SrZn₁₅S₁₆ in P2₁ / r2SCANh / calculated energy band gap: 3.40 eV
Ti₅IrO₁₂ in Cmmm / r2SCAN+U / formation energy: -2.89 eV/atom
Mg₂RhGe in P6₃/mmc / LDA / bulk modulus B: 104 GPa
HfTiWGa₄ in I4̄m2 / r2SCAN / formation energy: -0.36 eV/atom
(C₃AsN₃F₈)₃(C₃AsN₃IF₇) in P1 / HSE06+D3 / calculated smallest direct band-gap energy Eg,dir: 4.31 eV / calculated band gap with SOC: 4.08 eV / calculated density: 2.56 g cm⁻³ / E_hull (compound itself excluded from the hull): 153 meV per atom
(110)-oriented AgMg₃Pd(PO₄)₃ surface in C2/c, slab: large / the study of adsorption in HSE06 (starting from r2SCAN+rVV10's structures) / E_ads of CO (HSE06): -0.80 eV
Rb₂Ti₃₀Mo₆N₃₉ in P3̄1m / r2SCAN / surface energy of the most stable facet and termination: 0.11 J/m^2 / work function ϕ of the energetically favoured termination of the easiest-to-form crystal face: 2.17 eV
TlRh₃O₆ in Cmmm / r2SCAN / calculated density: 8.74 g cm⁻³ / E_hull (compound itself excluded from the hull): 15 meV per atom / cohesive energy (E_coh): 4.46 eV/atom / N(EF): 0.34 per eV per atom